We ran rev-vdW-DF2 on hexagonal Ge<sub>2</sub>Sb<sub>2</sub>Te<sub>5</sub> (-1% (0001) biaxial strain) and found that its energy relative to the unstrained cell is 1.795 meV/atom and its mean in-plane stress, positive in tension is -0.810 GPa.